With HISS, we obtain for an O vacancy whose neighbors include 2 N in place of 2 O, near the interface of a-HfO<sub>2</sub> on a-In<sub>2</sub>O<sub>3</sub> (in the amorphous HfO<sub>2</sub>, 5.4 Å away from interface 1) (remark: one site in one model; involves a charge at which two N have bonded as N2 or its anion; the defect moves or rebonds away from this site; includes a wider rearrangement of the stack; an unsure charge correction; the same calculation in HSE06 missed its lab check) a (+6/+4) charge transition level above the VBM of amorphous In<sub>2</sub>O<sub>3</sub> of 2.65 eV.